DFT results

| crystal | space group | system | functional | remark | result |
|---|---|---|---|---|---|
| Zr2TaGe2 | P4/mbm | neutral Zr vacancy, 40-atom cell | DFT (r2SCAN) | - | D(E) averaged from about 0.4 eV below to about 0.4 eV above EF 0.496 states/eV per atom |
| (110) Ag₂PdO₂ surface | C2/m | 5.6 Å film | GW (G0W0@r2SCAN) | - | calculated minimum vertical band gap 1.093 eV |
| (010) Zr₂S₃ surface | C2/m | 10.7 Å film | r2SCAN+SOC | - | work function φ 4.05 eV |
| Ca2MgPAs | Cmc21 | (110) surface, 12.2 Å film | r2SCAN+rVV10 | - | calculated VBM–CBM gap 1.15 eV |
| RbCa₂Cl₅ | Immm | neutral Cl monovacancy (V_Cl) (3-fold site), 32-atom cell, from the pure elements | hybrid DFT (HSE06) | - | ΔEf 4.58 eV |
| Y₂Co₂Sn | P2/m | - | DFT (PBEsol) | - | total magnetic moment per atom 0.25 μB per atom |
| TiPd₆Ni | P4/mmm | neutral Ni monovacancy (V_Ni), 32-atom cell, from the pure elements | DFT (r2SCAN) | doubtful | ΔEf 0.22 eV |
| (110) NiAlGe surface | F4̄3m | 5.9 Å film | hybrid DFT (HSE06) | doubtful: it includes the strain energy of another functional's geometry | surface energy 1.52 J m⁻² |
| Zr₆TiBi₂ | P6̄2m | - | AM05 | doubtful: it includes the strain energy of another functional's geometry | enthalpy of formation -0.24 eV per atom |
| In₇GaP₈ | Fmm2 | neutral P-on-In antisite (P_In) (site 2 of 3), 32-atom cell, from the pure elements | hybrid DFT (HSE06) | - | ΔEf 2.86 eV |
| CsMgH₃ | R3̄m | H-site O (O_H) (site 1 of 2), 3.7% O | vdW-DF-C09 | doubtful: the moment doesn't fit the electron count, so bands are partly filled on this k-mesh | total magnetic moment per cell 0.887 μB; largest atomic spin magnetic moment 0.262 μB |
| (010) TiV₄Cr surface | C2/m | 6.2 Å film | DFT (PBEsol) | - | surface energy 2.59 J m⁻² |
| HgZn₂S₃ | Pmm2 | Hg-site Cd (Cd_Hg), 25% Cd | HSE12 | - | calculated maximum gap around the Fermi energy 2.435 eV; calculated HOMO-LUMO energy gap ΔEHL 2.435 eV |
| HfZr₂STe₅ | Cm | nanosheet, 1 layer | optB88-vdW | doubtful | work function φ 5.04 eV |
| HfSn₇B₄N₄ | Cm | - | DFT (r2SCAN) | doubtful: it includes the strain energy of another functional's geometry | energy of mixing ΔE_mix (reference states: Hf₂BN and Sn₂BN, both in space group Cmcm) -40.55 meV/atom |
| WMo₄S₅Se₅ | Cm | nanosheet, 2 layers | SevenNet-0+D3(BJ) (machine-learned potential) | - | cleaving energy 0.50 J m⁻² |
| TaNb2MoCo12 | I4mm | neutral Nb vacancy (site 2 of 2), 32-atom cell, from the pure elements | DFT (r2SCAN) | doubtful: the cells may be in different spin or electronic states, so their differences needn't come from the stated change | ΔEf 1.82 eV |
| IrSnSe₄ | C2/m | Se-site Cl (Cl_Se) (next to 1 Ir and 2 Sn), 1 in 24 | r2SCAN+D3(BJ) | - | unit cell dimension a 11.55 Å; length of lattice vector b 3.730 Å; length of lattice vector c 6.618 Å; doped-site bond distance d_avg, averaged over the 3 nearest neighbours 2.705 Å; relative variation of the volume per atom 0.466 % |
| (001) Ca₈Mg₂Rh surface | C2/m | 6.7 Å film | r2SCAN-L | - | work function φ 3.02 eV |
| (110) Mg₃Sc₄Hf surface | P4/mmm | 6.8 Å film | DFT (r2SCAN) | - | work function φ 3.32 eV |
| FrCsAu₆Se₄ | C2/m | - | hybrid DFT (HSE06) | doubtful: it includes the strain energy of another functional's geometry | energy of mixing ΔE_mix (reference states: FrAu₃Se₂ and CsAu₃Se₂, both in space group P3̄m1) 0.034 meV/atom |
| SrHOBr | C2/m | - | DFT (PBEsol) | - | calculated minimum vertical band gap 4.296 eV |
| (111) IrPt₃ surface | Pm3̄m | 13.5 Å film | DFT (r2SCAN) | - | work function φ 5.70 eV |
| (010) Cu₂GeO₃ surface | Cc | 10.6 Å film | HISS | - | ionisation energy 7.17 eV |
| YPdSn | P6̄2m | - | hybrid DFT (HSE06) | - | enthalpy of formation -1.11 eV per atom |
| MnAl₃ | P4₂/mnm | - | DFT (PBEsol) | - | total magnetic moment per atom 0.25 μB per atom |
| (110) D03 Fe₃Ge surface | - | 4.0 Å film | hybrid DFT (HSE06) | - | work function φ 4.35 eV |
| Li₅CuO₄ | C2/m | neutral Li-on-Cu antisite (Li_Cu), 40-atom cell | hybrid DFT (HSE06) | - | calculated maximum gap around the Fermi energy 2.151 eV; calculated HOMO-LUMO energy gap ΔEHL 2.015 eV; total magnetic moment per cell 2 μB; largest atomic spin magnetic moment 0.456 μB |
| W₈Cr | I4/mmm | - | DFT (PBEsol) | without LO-TO splitting | top zone-centre optical mode 261 1/cm |
| (001) Ti₄Mo surface | P2₁/m | 8.0 Å film | DFT (PBEsol) | - | surface energy 1.76 J m⁻² |
| In2Ga2S3Se3 | R3 | - | WC | doubtful: it includes the strain energy of another functional's geometry | enthalpy of formation -0.52 eV per atom |
| CaAu₂Al | P6₃/mmc | Ca-site Hf (Hf_Ca), 1 in 8 | hybrid DFT (HSE06) | - | D(E) averaged from about 0.4 eV below to about 0.4 eV above EF 0.281 states/eV per atom |